Crystal & Case & Theory & Remark & Result \\
\hline
amorphous HfO2 with 6.7 OH per nm² & reaction [C7H8N]* + HfCl4 → Cl* + [C7H8N]HfCl3 at a full inhibitor layer of p-toluidine (bound by toluidine + OH* → C7H8N* + H2O; 4.2 per nm²), 1.19 nm² cell, gas at 10 Pa & transition-state theory on ωB97M-V//r2SCAN+rVV10 & not checked against measurements; one patch of a glass that a learned potential made; with estimated vibrations & E_A (Arrhenius) for volatile product desorption at 250 °C 0.95 eV; decadic logarithm of the rate constant for release of the gaseous product from the surface in s⁻¹ at 250 °C 10.9 \\
α-cristobalite SiO2(101) with 4.9 single silanols per nm² & reaction Mo(CO)6 → Mo(CO)5* + CO, 1.63 nm² cell, gas at 10 Pa & transition-state theory on r2SCAN+rVV10 & not checked against measurements & E_A (Arrhenius) for volatile product desorption at 250 °C 0.10 eV; log₁₀ of the Arrhenius prefactor for desorption of the gaseous reaction product, in s⁻¹, at 250 °C 13.8; decadic logarithm of the rate constant for release of the gaseous product from the surface in s⁻¹ at 250 °C 12.8 \\
amorphous Si3N4 with surface densities of 4.3 NH2 and 4.3 NH per nm² & reaction N-H* + Ru(EtCp)2 → N-Ru(EtCp)* + EtCpH (Ru(EtCp)2 = bis(ethylcyclopentadienyl)ruthenium) at a full inhibitor layer of (3-aminopropyl)triethoxysilane (bound by APTES → SiC9H22NO3* + H*; 1.7 per nm²), less one molecule per cell,, 10 Pa gas pressure, 1.16 nm² cell & transition-state theory on optB88-vdW//r2SCAN+rVV10 & not checked against measurements; its edge-sharing tetrahedra may be unusually reactive; one patch of a glass that a learned potential made; the separated products may be too high; the slab has a lower form; with estimated vibrations & E_A (Arrhenius) for volatile product desorption at 250 °C 1.05 eV; decadic logarithm of the rate constant for release of the gaseous product from the surface in s⁻¹ at 250 °C 8.3 \\
Co native oxide surface model: wurtzite CoO(0001), 5.7 OH/nm², all bridging & reaction Ru(tmm)(CO)3 → C7H5O3Ru* + H* (by C-H scission, and then H2O leaves to the gas; Ru(tmm)(CO)3 = tricarbonyl(trimethylenemethane)ruthenium) at a full inhibitor layer of aniline (bound by aniline + OH* → C6H6N* + H2O; 3.6 per nm²), less one molecule per cell,, 10 Pa gas pressure, 1.40 nm² cell & transition-state theory on HSE06-D3(BJ)//r2SCAN+rVV10 & not checked against measurements; other bonds change too; with estimated vibrations & E_A (Arrhenius) for volatile product desorption at 250 °C 0.56 eV; decadic logarithm of the rate constant for release of the gaseous product from the surface in s⁻¹ at 250 °C 11.4 \\
a-Al2O3 (F coverage: 7.2 nm⁻²) & reaction F* + HfCl4 → Cl* + HfFCl3 at a full inhibitor layer of (dimethylamino)trimethylsilane (bound by SiMe3(NMe2) → SiMe3(NMe2)*; 0.9 per nm²), 10 Pa gas pressure, 1.11 nm² cell & transition-state theory on r2SCAN+rVV10 & not checked against measurements; one patch of a glass that a learned potential made; the slab has a lower form; with estimated vibrations & E_A (Arrhenius) for volatile product desorption at 250 °C 1.32 eV; log₁₀ of the Arrhenius prefactor for desorption of the gaseous reaction product, in s⁻¹, at 250 °C 17.7; decadic logarithm of the rate constant for release of the gaseous product from the surface in s⁻¹ at 250 °C 5.0 \\
clean TiN(100) & reaction C2F3O2* + H2 → CF3COOH + H* at a full inhibitor layer of CF3COOH (bound by CF3COOH → C2O2F3* + ½ H2; 5.6 per nm²), 10 Pa gas pressure, 1.78 nm² cell & transition-state theory on optB88-vdW//r2SCAN+rVV10 & r2SCAN+rVV10 missed its lab check on layers' densities and losses & E_A (Arrhenius) for volatile product desorption at 250 °C 1.24 eV; decadic logarithm of the rate constant for release of the gaseous product from the surface in s⁻¹ at 250 °C 6.7 \\
Si(100)-2×1 fully covered by H–Si–Si–NH2 dimers with the same orientation along the row & reaction Ru(tmm)(CO)3 → Ru(tmm)(CO)2* + CO (Ru(tmm)(CO)3 = tricarbonyl(trimethylenemethane)ruthenium), 10 Pa gas pressure, 1.18 nm² cell & transition-state theory on optB88-vdW//r2SCAN+rVV10 & not checked against measurements & E_A (Arrhenius) for volatile product desorption at 250 °C 0.15 eV; decadic logarithm of the rate constant for release of the gaseous product from the surface in s⁻¹ at 250 °C 12.4 \\
Ru(0001) with a (2×2) overlayer of 0.25 ML O in hcp hollow sites & reaction O-[C3H9Si]* + Hf(NMe2)4 → O-Hf(NMe2)3* + [C3H9Si]NMe2 (Hf(NMe2)4 = tetrakis(dimethylamido)hafnium) at a full inhibitor layer of (dimethylamino)trimethylsilane (bound by SiMe3(NMe2) → SiC3H9* + C2H6N*; 1.1 per nm²), 10 Pa gas pressure, 1.76 nm² cell & transition-state theory on rev-vdW-DF2//r2SCAN+rVV10 & not checked against measurements; the separated products may be too high; with estimated vibrations & E_A (Arrhenius) for volatile product desorption at 250 °C 1.28 eV; decadic logarithm of the rate constant for release of the gaseous product from the surface in s⁻¹ at 250 °C 7.5 \\
a-MoO3 with 4.1 OH/nm² (Mo native oxide model) & reaction C6H6N* + H2 → aniline + H* at a full inhibitor layer of aniline (bound by aniline + OH* → C6H6N* + H2O; 2.7 per nm²), 10 Pa gas pressure, 1.46 nm² cell & transition-state theory on r2SCAN+rVV10 & this method missed its lab check on layers' densities and losses; a structure isn't fully relaxed; one patch of a glass that a learned potential made & E_A (Arrhenius) for volatile product desorption at 250 °C 0.65 eV; log₁₀ of the Arrhenius prefactor for desorption of the gaseous reaction product, in s⁻¹, at 250 °C 18.4; decadic logarithm of the rate constant for release of the gaseous product from the surface in s⁻¹ at 250 °C 12.2 \\
Cu(111) (clean surface) & reaction [C6H6N]* + Ir(MeCp)(chd) → MeCp* + [C6H6N]Ir(chd) (Ir(MeCp)(chd) = (1,3-cyclohexadiene)(methylcyclopentadienyl)iridium) at a full inhibitor layer of aniline (bound by aniline → C6H6N* + ½ H2; 5.4 per nm²), less one molecule per cell,, 10 Pa gas pressure, 1.48 nm² cell & transition-state theory on r2SCAN+rVV10 & not checked against measurements; with estimated vibrations & E_A (Arrhenius) for volatile product desorption at 250 °C 1.32 eV; log₁₀ of the Arrhenius prefactor for desorption of the gaseous reaction product, in s⁻¹, at 250 °C 16.9; decadic logarithm of the rate constant for release of the gaseous product from the surface in s⁻¹ at 250 °C 4.2 \\
W(110) (clean surface) & reaction C8H17S* + H2O → OctSH + OH* at a full inhibitor layer of 1-octanethiol (bound by OctSH → C8H17S* + ½ H2; 6.1 per nm²), 10 Pa gas pressure, 1.48 nm² cell & transition-state theory on rev-vdW-DF2//r2SCAN+rVV10 & r2SCAN+rVV10 missed its lab check on layers' densities and losses & E_A (Arrhenius) for volatile product desorption at 250 °C 1.23 eV; decadic logarithm of the rate constant for release of the gaseous product from the surface in s⁻¹ at 250 °C 8.8 \\